According to r2SCAN+rVV10, the reaction 1/2 H2(g) → H(surface) on clean AlN(10-10) surface after uptake of 6.5 H atoms/nm² (0.93 nm² cell) (remark: not checked against measurements) has an average reaction energy from zero to this coverage of -0.88 eV and a coverage-averaged reaction energy, 4.3 nm⁻² → this coverage of -0.75 eV.

At the r2SCAN+rVV10 level, non-polar orthorhombic (Pbcn) Hf0.5Zr0.5O2 with Ce on 6.25% of the cation sites (clamped to the polar phase's (001) plane at -3% biaxial strain, in its own lowest orientation, one quasi-random Hf15Zr15Ce2O64 cell) (remark: not checked against measurements) shows a shortest pseudocubic lattice parameter of 4.915 Å, an intermediate edge length of the pseudocubic cell of 5.112 Å and a longest pseudocubic lattice parameter of 5.779 Å.

At the rev-vdW-DF2 level, the reaction NbCp(CO)2* → NbCp(CO)* + CO* on Si-terminated NbSi2(10-12) (remark: this method puts whole depositions too far uphill; the surface itself rearranges) shows an energy of reaction with all species adsorbed separately of -0.51 eV.

According to transition-state theory on rev-vdW-DF2//r2SCAN+rVV10, the reaction O-SiMe3* + N2O → O-SiMe2(OMe)* + N2 (oxidant's insertion; following O-H* + SiMe3(NMe2) → O-SiMe3* + HNMe2; the grafted Si is bonded to one O of the surface) on SiO2(101) surface (α-cristobalite) bearing 4.9 OH/nm² as single silanols (1.63 nm² cell) (remark: not checked against measurements) has a log10 of the rate constant in s⁻¹ from the adsorbed state at 300 °C of -9.5 and a log10 of the rate constant in s⁻¹ from the adsorbed state at 400 °C of -6.3.

According to hybrid DFT (HSE06), orthorhombic LaPtGa (Pnma, no. 62) (r2SCAN structure, axes b < a < c) has a ρ₀λ product along a (constant mean free path approximation) of 23.5 ×10⁻¹⁶ Ω m², a b-axis ρ₀λ figure of merit in the constant-mean-free-path approximation of 20.3 ×10⁻¹⁶ Ω m², a resistivity–mean free path product for transport along c, constant-λ approximation of 27.5 ×10⁻¹⁶ Ω m² and a resistivity × mean free path (constant MFP, based on direction-averaged conductivity) of 23.4 ×10⁻¹⁶ Ω m².

At the r2SCAN ΔSCF on r2SCAN+rVV10 geometries level, an O atom (bonded to C, and to Ir of the surface) of intact adsorbed Mo(CO)6 on Ir(111) with a quarter monolayer of O adsorbed at fcc hollows in a (2×2) pattern (coverage 0.98 per nm²) (remark: its lab check passed, but had no case like this; partly dissociated, with a bond stretched by over 18%; at best metastable, as a reacted form is lower; a bond of the surface opens) shows an O 1s core-level binding energy (CLBE, Fermi-level reference, aligned to one measured peak) of 531.74 eV.

According to rev-vdW-DF2, *CH3CCH3 → *CH3CCH2 + *H on the Co/Si-terminated CoSi(100) facet (remark: not checked against measurements) has an energy of reaction with all species adsorbed separately of -0.13 eV.

At the hybrid DFT (HSE06) level, N_O-F complex near the a-Al2O3/a-InGaZnO4 interface (2.5 Å into the amorphous InGaZnO4 from interface 1) (remark: one site in one model; a metastable level; includes a wider rearrangement of the stack; an unsure charge correction; this method missed its lab check) shows an E_t − E_v (-1/-2), a-InGaZnO4 of 1.51 eV.

At the HSE06 (partly with r2SCAN force constants) + T-matrix and Boltzmann transport level, P substituting for As (P_{As}) in cubic AlAs (neutral, 1e20 defects/cm³) (remark: the same calculation in r2SCAN missed its lab check) shows a κ_L (300 K, boundary MFP 20 nm) of 8.22 W/m·K, a κ_L (300 K, boundary MFP 100 nm) of 20.1 W/m·K and a κ_L (300 K, boundary MFP 1000 nm) of 43.1 W/m·K.

According to DFT (r2SCAN), Mo on In's site in zinc-blende InP (F-43m) (charge +1, 2 unpaired electrons) has a nearest-neighbor Mo–P distance (4 P atoms) of 2.39 Å and a stretching force constant between molybdenum and each of its 4 nearest phosphorus atoms of 8.1 eV/Å².

According to ωB97X-D3(BJ), the addition reaction WOCl4 + SiH4 → WH(SiH3O)Cl4 in the gas phase has a Hirshfeld stockholder charge of the first reactant's tungsten atom of 0.69 e, a Si–H interatomic distance for the bond undergoing reaction in the second reactant of 1.48 Å, a Mayer's bond order for the reacting silicon-hydrogen bond in the second-listed reactant of 0.96 and a Hirshfeld partial charge on the Si atom of the second reactant of 0.29 e.

According to DFT (r2SCAN), substitutional N on the C site at the (111) extrinsic stacking fault in cubic SiC (F-43m, no. 216) (charge +1) (remark: not checked against measurements) has a dopant segregation energy at the site closest to the fault plane, taken from the side of the polar fault with the lower dopant energy, negative values meaning segregation is favored of 0.157 eV and a minimum segregation energy over sites near the planar fault, for the side of the polar fault on which the defect has the lower energy, negative if bound to the fault of 0.035 eV.

At the rev-vdW-DF2//r2SCAN+rVV10 level, the reaction O-Zr(C5H5)(NMe2)2* + H2O → O-Zr(C5H5)(NMe2)(OH)* + HNMe2 (co-reactant's ligand exchange; following O-H* + ZrCp(NMe2)3 → O-Zr(C5H5)(NMe2)2* + HNMe2; the grafted Zr is bonded to two O of the surface) on hydroxylated monoclinic ZrO2(-111), with 4.5 bridging OH per nm² (1.33 nm² cell) (remark: not checked against measurements) shows an adsorption energy prior to reaction, negative for binding of -1.04 eV, an E_rxn (separated products vs. separated reactants) of -1.05 eV and an energy of the adsorbed products relative to the separated reactants, before desorption of -0.23 eV.

According to HSE06 + Boltzmann transport with a constant mean free path, Re2P (Pnma) (r2SCAN structure, axes b < a < c) (remark: the same calculation in r2SCAN missed its lab check) has an ordinary low-field Hall coefficient R_H for B ∥ a at 295 K (negative for electrons) of -1.56 ×10⁻¹⁰ m³/C, a weak-field ordinary Hall coefficient at 295 K with the magnetic field along the b axis of -1.72 ×10⁻¹⁰ m³/C, an ordinary weak-field Hall coefficient at 295 K with the field along the c axis (negative for electron-like carriers) of 0.609 ×10⁻¹⁰ m³/C and an ordinary R_H at 295 K (low-field limit, directional average, negative if electron-like) of -0.893 ×10⁻¹⁰ m³/C.

At the HSE06 on r2SCAN geometries level, an O atom (neighbours Zn at 1.87 Å (which has 4 O), In at 2.16 Å (6 O), In at 2.25 Å (5 O), In at 2.26 Å (5 O); 2.75 Å from the defect) at an O vacancy (charge +2; the missing O was bonded to 3 In and 1 Zn; nearest metals In at 2.2 Å, In at 2.2 Å, In at 2.4 Å, Zn at 2.9 Å and In at 3.6 Å) in non-crystalline In–Ga–Zn oxide with [In]:[Ga]:[Zn] = 2:1:1 (remark: such values missed their lab check; a learned potential made the glass; includes a lasting rearrangement of the glass) shows a ¹⁷O quadrupolar coupling constant C_Q of 0.39 MHz and a η (EFG) of 0.81.

At the DFT (r2SCAN) level, an O atom (bonded to 3 In and 1 Ga at 1.87 to 2.25 Å) in non-crystalline In–Ga–Zn oxide with [In]:[Ga]:[Zn] = 2:2:1 (defect-free, quenched sample 1) (remark: such values missed their lab check; a learned potential made the glass) shows a ¹⁷O quadrupolar coupling constant C_Q of -2.61 MHz and a η (EFG) of 0.81.

At the B2GP-PLYP-D3(BJ)//ωB97X-D3(BJ) level, the gas-phase atomization of PbS to Pb + S (remark: not checked against measurements; an atom's spin-orbit lowering may be too small) shows a D_0 of 3.88 eV.

At the r2SCAN+rVV10 level, the reaction Cl* + H* → HCl(g) (recombinative desorption) at neighbouring atoms of two dimers in one row (Si-Cl and Si-H) on otherwise clean Si0.5Ge0.5(001)-(2×1) coherently strained to Si (−2.0% strain) (2.36 nm² cell) (remark: one random arrangement of the alloy) shows a ZPE correction to the reaction energy, with separated products as the final state of -0.08 eV.

According to a collision-limit estimate on ωB97M-V//PBE0-D3(BJ) with Lindemann falloff, the gas-phase reaction ScBr3 → ScBr2 + Br (remark: not checked against measurements; unsure, as CCSD(T) disagrees) has a log10 of the upper limit to the rate constant in s⁻¹ at 300 °C in 100 Pa of N2 of -23.2.

According to rev-vdW-DF2, an ordered monolayer of the thiol C11H25NS (R-SH → RS* + H*, R = 11-aminoundecyl, H* on a surface anion) on HfO2(-111) (monoclinic, clean surface) (2.29 molecules per nm², 1 per cell) has a number of gauche torsions along the tails, N_g of 0 per cell, a mean number of surface anchoring bonds of 2 per molecule and an average S–Hf bond length (molecule–surface) of 2.73 Å.

At the PBEsol ΔSCF on r2SCAN+rVV10 geometries level, a surface Mo atom (bonded to 10 Mo, and to O and N of the adsorbate; 0.1 Å above the adsorbate-free surface's top heavy atom) beside reacted N2O (split into N2 (on Mo) and O (on Mo)) on bare Mo(110) (coverage 0.89 per nm²) (remark: other products may be lower) shows a Mo 3d5/2 core-level binding energy (CLBE, Fermi-level reference, aligned to one measured peak) of 228.25 eV and a ΔE_B(Mo 3d5/2) relative to the substrate line of 0.35 eV.

At the hybrid DFT (HSE06) level, the H-Pd pair (H_{i}–Pd_{Si}) in c-Si (charge 0, spin 1/2, about C1 symmetry, nucleus: Si with 1 H at 1.70 Å, 3 Si at 2.32 to 2.37 Å and 1 Pd at 2.44 Å, 4.04 Å from the atom with the most spin) shows a spin-up minus spin-down electron count in the atom's Voronoi cell of 0.083 electrons, an atomic s spin population ρ_s (PAW sphere) of 0.003 electrons, a N_p↑ − N_p↓ in the atom's PAW sphere of 0.033 electrons and a d-orbital spin population in the atom's PAW sphere of 0.002 electrons.

According to rev-vdW-DF2, Ru(tmm)(CO)3 adsorbed on Ru(10-11) (tmm: trimethylenemethane) (remark: this method missed its lab check) has an adsorption energy, with more negative values meaning stronger binding of -4.30 eV and an E_form using solid Ru and CH4, H2O and H2 gases as references of 5.97 eV.

At the r2SCAN+rVV10 level, wurtzite AlN with Hf on 6.25% of the cation sites and compensating vacancies on 2.08% of the cation sites ((0001) film at -2% biaxial strain, one quasi-random Al44Hf3N48 cell) (remark: not checked against measurements) shows an open-circuit longitudinal sound velocity along the c axis of 10.06 km/s.